Calculated properties

La2H5 in I41/amd | r2SCAN+rVV10 | spin polarization P of the electric current (P < 0 for minority spin): 0.0 % | square root of the Fermi-surface average of v_F²: 3.94 10⁵ m/s | smallest unscreened plasma frequency for any polarisation direction: 1.88 eV | electron mean free path–resistivity product λρ_0: 39.0 10⁻¹⁶ Ω m² | product of bulk resistivity and mean free path along the most favourable axis: 27.4 10⁻¹⁶ Ω m² | resistivity × electron MFP, worst axis: 49.6 10⁻¹⁶ Ω m²
SnSc3B in No. 221 | r²SCAN | ΔEf: -0.69 eV per atom
LuMgIn2 in P4/mmm | PBEsol | ΔEf: -0.39 eV per atom
NbO2Cl (niobium dioxide chloride) in No. 62 | r2SCAN+rVV10 | calculated minimum direct band gap: 2.63 eV
AlNa2BS4 in No. 82 | r2SCAN+rVV10 | static dielectric constant ε0: 9.0
LiGaO2 (lithium gallate) in No. 33 | r²SCAN | D_calc: 4.21 g/cm³ | E_hull (compound itself excluded from the hull): -87 meV per atom | atomisation energy per atom: 4.74 eV per atom [observed: density 4.19 g/cm³ (orthorhombic, class 2mm)]
HgMg2F6 in No. 162 | r²SCAN | D_calc: 5.28 g/cm³ | E_hull (compound itself excluded from the hull): 35 meV per atom | atomisation energy per atom: 4.08 eV per atom
Y2(SO4)3 (yttrium sulfate) in No. 21 | r²SCAN (remark: without LO-TO splitting) | highest-frequency Γ mode without LO–TO splitting: 1212 cm-1
ordered Na2.5Li0.5BP2 in No. 2 | HSE06 | calculated E_gap: 2.54 eV
Cd2TaB3O9 in No. 15 | HSE06 | calculated E_gap: 4.74 eV
NaInSBr2 in C2/c | r2SCAN+rVV10 | D_calc: 3.76 g/cm³ | atomisation energy per atom: 3.14 eV per atom
Os3RuSi4 in No. 146 | HSE06 | calculated minimum direct band gap: 1.08 eV
PtBa in No. 194 | isotropic Eliashberg theory in PBEsol | isotropic Eliashberg Tc: 0.0 K
PtPS in No. 14 | r²SCAN | electronic part of the relative permittivity (εel): 12.45 | lowest Γ-point optical vibrational wavenumber: 56 cm-1 | frequency of the highest optical mode at the Γ point (LO–TO splitting included): 506 cm-1 | inverse effective dielectric constant (1/ε∞ − 1/ε_0): 0.0079
Nb2Se in No. 129 | r2SCAN+rVV10 | width of the spectral range with hyperbolic behavior: 0.00 eV | CIELAB chroma: 5 | L* value: 76 | a* value: 1 | CIE 1976 colour parameter b*: 5 | minimum ħω_p over polarizations: 2.05 eV
FeB-type NiY | r2SCAN, for the best-conducting or the mean polarisation | lowest plasmon energy for the most conductive or the average polarisation: 8.36 eV
MoO3·H2O in No. 9 | r2SCAN+rVV10 | lowest optical phonon frequency: 121 cm-1 | frequency of the highest optical mode at the Γ point (LO–TO splitting included): 3476 cm-1
ZrNF (zirconium nitride fluoride) in No. 166 | r2SCAN, of the electrons alone, at long wavelengths | linear birefringence: 0.555 | index of refraction: 2.164
Yb2RhH6 in Fm-3m | r²SCAN | D_calc: 8.37 g/cm³ | E_hull (compound itself excluded from the hull): 73 meV per atom | atomisation energy per atom: 3.24 eV per atom | density of states at the Fermi level: 0.30 per eV per atom
Ir2Os4ReLi in No. 187 | r²SCAN | magnetic moment: 0.00 μB per atom
Zr2N2Se in P-3m1 | HSE06 | calculated minimum direct band gap: 2.48 eV
RbGeCl2F in P21/m | r2SCAN+rVV10 | atomic volume: 29.1 Å3/atom
beta-magnesium hydride in No. 205, temperature: 300, mass of: Mg, mass: 97.2 | Boltzmann equation in r2SCAN, with Mg's mass set to 97.2 | wave-like tunneling fraction of the lattice thermal conductivity at 300 K from the Boltzmann transport equation in r2SCAN with the mass of one element altered: 4 % | 4-phonon to total scattering rate ratio τ_4ph⁻¹/τ_tot⁻¹ for heat-carrying modes with one element's mass rescaled (phonon BTE, r2SCAN, 300 K): 3 % | mean free path above which phonons carry half of the heat at 300 K (Boltzmann transport equation, r²SCAN, altered mass for one element): 15.0 nm | BTE-calculated LTC along the a axis at 300 K using r2SCAN with one element assigned a different mass: 6.91 W/(m·K) | b-axis lattice thermal conductivity at 300 K (BTE, r2SCAN) with the atomic mass of one element changed: 6.91 W/(m·K) | lattice thermal conductivity along the c axis at 300 K (BTE, r2SCAN, one element's mass modified): 6.91 W/(m·K)
Cs2LiPdI5 in P4/mmm | r2SCAN+rVV10 | atomic volume: 40.4 Å3/atom
PtI2 in P21/c, temperature: 300, doping: 18 | a relaxation time of 10 fs in r2SCAN | power factor S²σ at optimal electron doping at 300 K for a relaxation time of 10 fs: 7.2 μW/(cm K²) | peak thermoelectric power factor (PF) for holes at 300 K with a constant relaxation time of 10 fs: 12.1 μW/(cm K²)
NbPbS2 in No. 187 | r²SCAN | D_calc: 7.03 g/cm³ | E_hull (compound itself excluded from the hull): 27 meV per atom | atomisation energy per atom: 4.81 eV per atom | density of states at the Fermi level: 0.32 per eV per atom
MnSe in P63/mmc | r2SCAN+rVV10 | D_calc: 5.69 g/cm³ | E_hull (compound itself excluded from the hull): 14 meV per atom | atomisation energy per atom: 4.00 eV per atom [observed: MnSe (Fm-3m): density 5.45 g/cm³; MnSe (α, Fm-3m): cohesive energy 697.9 kJ/mol (0 K, mass spectrometry)]
Sn2GeSe3 in No. 156 | r2SCAN+rVV10 | magnetic moment: 0.00 μB per atom
Tl3Hg4Pd2Pr in No. 119 | PBEsol, at 300 K with vibrations | PBEsol volume at 300 K including vibrational effects: 23.92 Å3/atom
GaCaF5 in No. 15 | r2SCAN+rVV10 | atomic volume: 13.8 Å3/atom
3R-zirconium dichloride in No. 160 | derived from perturbation theory for the dielectric response (r2SCAN) | refractive index for light polarised along the slowest principal axis: 3.38 | largest principal value of Z*(Zr): 1.35 e
TbNa3Cl6 in No. 148 | r²SCAN | ΔEf: -2.32 eV per atom